formula, space group, functional, volume [Å³/atom]
Ca2Ti2O5, P4/mmm, PBEsol+U, 12.3
B4P3As, R3m, DFT-PBEsol, 12.0